We ran HSE06 on a Ge interstitial (Geᵢ) in 4H-SiC (lowest-energy structure on the migration pathway) (remark: a rival form or path lies close; not checked against measurements) and found that its relaxation volume (charge 0) is 24.9 Å³.

We ran HSE06 on N on P's site in zinc-blende GaP (F-43m) (in its lowest form at each charge) (remark: not checked against measurements) and found that its relaxation volume (charge 0) is -22.6 Å³, its slope of the formation energy with tensile biaxial strain in the (001) plane (charge 0) is 141 meV/% and its slope of the formation energy with tensile strain under uniaxial stress along [110] (charge 0) is 69 meV/%.

When a Ti interstitial (Tiᵢ) in Si (minimum-energy configuration at every charge state) is calculated with r2SCAN, the relaxation volume (charge 0) is 5.5 Å³, the slope of the formation energy with tensile biaxial strain in the (001) plane (charge 0) is -42 meV/%, the slope of the formation energy with tensile strain under uniaxial stress along [110] (charge 0, minimum over orientations) is -21 meV/% and the slope of the formation energy with tensile strain under uniaxial stress along [110] (charge 0, maximum over orientations) is -19 meV/%.

We ran r2SCAN on an Ag-vacancy complex (V_Ti–Ag_Ti) in hcp Ti (lowest-energy structure on the migration pathway) (remark: a rival form or path lies close; the same calculation in PBEsol missed its lab check) and found that its relaxation volume is -5.7 Å³.

We ran r2SCAN on Ni at a substitutional site (Ni_Rh) in cubic Rh (Fm-3m, cubic) (remark: it's magnetic in only some functionals) and found that its relaxation volume (216-site supercell) is -2.5 Å³, its distance from the defect atom to the nearest Rh atom is 2.67 Å, its Bader charge of the Ni defect atom is 0.26 e and its local magnetic moment of the Ni defect atom along the cell's is 0.82 μB.

We ran DD-r2SCAN on a Si interstitial (Siᵢ) in β-Si₃N₄ (minimum-energy configuration at every charge state) (remark: not checked against measurements) and found that its relaxation volume (charge +2, Fermi level at the valence band top) is 4.4 Å³, its relaxation volume (charge +2, Fermi level at the conduction band bottom) is 8.9 Å³, its slope of the formation energy with tensile biaxial strain in the (001) plane (charge +2, Fermi level at the valence band top) is -225 meV/%, its slope of the formation energy with tensile strain under uniaxial stress along [100] (charge +2, Fermi level at the valence band top, minimum over orientations) is -76 meV/% and its slope of the formation energy with tensile strain under uniaxial stress along [100] (charge +2, Fermi level at the valence band top, maximum over orientations) is -50 meV/%.

When a H interstitial neighboring an As-site vacancy (Hᵢ–V_As) in GaAs (minimum-energy configuration at every charge state) is calculated with HSE06, the relaxation volume (charge +2, Fermi level at the valence band top) is 13.0 Å³, the relaxation volume (charge +2, Fermi level at the conduction band bottom) is 50.8 Å³, the slope of the formation energy with tensile biaxial strain in the (001) plane (charge +2, Fermi level at the valence band top) is -67 meV/%, the slope of the formation energy with tensile strain under uniaxial stress along [110] (charge +2, Fermi level at the valence band top, minimum over orientations) is -38 meV/% and the slope of the formation energy with tensile strain under uniaxial stress along [110] (charge +2, Fermi level at the valence band top, maximum over orientations) is -28 meV/%.

When a Mg interstitial (Mgᵢ) in orthorhombic Si₂N₂O (Cmc2₁, orthorhombic) (lowest-energy structure on the migration pathway) is calculated with r2SCAN (remark: not checked against measurements), the relaxation volume (charge +2, Fermi level at the valence band top) is -12.9 Å³ and the relaxation volume (charge +2, Fermi level at the conduction band bottom) is 8.4 Å³.